DFT results

Int2 of Si-Si bond breaking in Si(OH)3-SiH(SiH3)2 by HF2⁻ in aqueous solution (cluster model of silicon), 3 further explicit waters, etchant at 1 mol/L, associative path; at this point: with the bond broken and a new group on the center | B3LYP-D4/C-PCM | length of the Si–Si bond to the leaving group: 4.367 Å | Si-F bond length (entering group): 1.609 Å | angle subtended at the central atom by the added group and the leaving group: 146 °
second transition structure in the aqueous cleavage of the silicon-silicon bond of SiF3-SiH2F (a cluster model of silicon) by F⁻, 3 further explicit waters, etchant at 1 mol/L, associative path; at this point: Si-O forms | B3LYP-D4/C-PCM | length of the Si–Si bond to the leaving group: 2.340 Å | imag. freq. (abs. value): 80 1/cm | interatomic distance r(Si-O) for the developing bond: 2.433 Å | ∠(incoming group···central atom–leaving group): 70 °
first TS, Si-Si cleavage of SiH(OH)2-SiH3 (Si cluster) by NH2O⁻, aq., 3 further explicit waters, etchant at 1 mol/L, associative path; at this point: Si-O forms | B3LYP-D4/C-PCM | length of the Si–Si bond to the leaving group: 2.338 Å | imag. freq. (abs. value): 47 1/cm | interatomic distance r(Si-O) for the developing bond: 2.482 Å | ∠(incoming group···central atom–leaving group): 73 °
aqueous SiF3-SiH2CH3, before any attack on the bond shown by the dash | B3LYP-D4/C-PCM | length of the Si–Si bond to the leaving group: 2.337 Å
third transition state in the aqueous oxidation of the Si-Si bond of Si(SiH3)F2-SiH3 (a cluster model of silicon) by HO2⁻, 1 further explicit water, etchant at 1 mol/L, multistep oxidation; at this point: Si-O forms and Si-O breaks | B3LYP-D4/C-PCM | length of the Si–Si bond to the leaving group: 2.359 Å | imag. freq. (abs. value): 44 1/cm | interatomic distance r(Si-O) for the developing bond: 2.605 Å | ∠(incoming group···central atom–leaving group): 48 °
first intermediate in the aqueous cleavage of the Si-Si bond of SiH2-Si on an edge of a ten-atom cage cut from silicon and capped with H, as on a (100) face (a cluster model of silicon) by NH2O⁻, 3 further explicit waters, etchant at 1 mol/L, associative path; at this point: adduct | B3LYP-D4/C-PCM | length of the Si–Si bond to the leaving group: 2.358 Å | Si-O bond length (entering group): 1.890 Å | angle subtended at the central atom by the added group and the leaving group: 93 °
first transition state in the aqueous cleavage of the Si-Si bond of SiH(OH)-Si on an edge of a ten-atom cage cut from silicon and capped with H, as on a (100) face (a cluster model of silicon) by HF2⁻ with NH4⁺, 3 further explicit waters, etchant at 1 mol/L, its parts already together, associative path; at this point: Si-F forms and 2 H transfers | B3LYP-D4/C-PCM | length of the Si–Si bond to the leaving group: 2.350 Å | imag. freq. (abs. value): 98 1/cm | interatomic distance r(Si-F) for the developing bond: 2.307 Å | ∠(incoming group···central atom–leaving group): 82 °
gas-phase oxidative-addition TS for IrCl3 + Si2H6 → Ir(SiH3)2Cl3, triplet pathway | ωB97X-D3(BJ) | breaking Si–Si bond length: 2.57 Å | Si-Si Mayer bond order (breaking bond): 0.54 | r(Ir–Si) of the shorter forming bond: 2.35 Å | Mayer BO of the shorter forming Ir-Si bond: 0.63 | Ir···Si distance, longer forming bond: 2.42 Å | Ir-Si Mayer bond order of the longer forming bond: 0.68